O vacancy close to the o-HfO2(100)/a-Al2O3 heterointerface, 5.9 Å inside o-HfO2 from interface #1, site with 3 Hf neighbours | HSE06 (remark: one site in one model; a metastable level; the defect moves or rebonds away from this site; this method missed its lab check) | CTL (+2/+1) relative to the o-HfO2 VBM: 5.25 eV | (+2/+1) defect level below EC of o-HfO2: 0.78 eV | (+2/+1) charge transition level above the a-Al2O3 VBM: 4.98 eV | thermodynamic transition level (+2/+1), energy below the conduction band minimum of amorphous Al2O3: 0.46 eV
interstitial hydrogen in amorphous indium tungsten oxide (In:W = 5:1), mean across samples, EF at CBM, reservoir ½H2 | DD-PBE0 (remark: a learned potential made the glass; not checked against measurements; single trapped electrons weren't searched, and may be lower in hybrids) | site-minimum formation energy, charge +1: -0.58 eV | lowest formation energy over sites at charge -1, considering only hydride configurations at -1: 0.06 eV
polar orthorhombic (Pca21) ZrO2 with Pr on 12.5% of the cation sites and compensating vacancies on 3.12% of the O sites, zero pressure, one Zr28Pr4O62 SQS | HSE06 (remark: not checked against measurements; the polar phase is strongly distorted) | ε∞ (mean): 4.57
SiH2I2* → SiHI2* + H* on Br-precovered, Si-terminated TaSi2(10-12) (7.9 Br/nm²), 1.53 nm² surface supercell | harmonic transition-state theory on optB88-vdW//rev-vdW-DF2 (remark: the same calculation in rev-vdW-DF2 missed its lab check on clean surfaces' barriers; the layer has a lower arrangement that the search missed; the surface itself rearranges; the layer rearranges into a higher form than its reference, and a lower one may exist; may include a further rebuilding of the surface; the barrier may be far too high, as the top wasn't joined to the reactant; no saddle, as the path falls straight to the products) | log10 of the unblocked reaction probability per gas-surface encounter at 300 °C (no blocking by the layer): -20.1